DFT results

| compound | space group | system | functional | remark | formation energy [eV] |
|---|---|---|---|---|---|
| Ti3Ir2Zn3 | P-62m | neutral Zn_i, 24-atom cell, chemical potentials of the pure elements | HSE06 | doubtful: it includes the strain energy of another functional's geometry | -0.06 |